DFT results

Calculations on SiSn in Imm2 with HSE yield a computed largest spacing between adjacent energy levels near the Fermi level of 0.387 eV and a computed energy of the lowest unoccupied state relative to the highest occupied state of 0.387 eV.